First-principles data

| Formula | Case | Theory | ZPVE [eV] | Harmonic wavenumber of the lowest-frequency vibration [cm-1] | Harmonic wavenumber of the highest-frequency mode [cm-1] |
|---|---|---|---|---|---|
| gaseous Co(NH2)2⁻ | triplet, anion of: diamidocobalt | ωB97X-D3(BJ) | 1.283 | 142 | 3568 |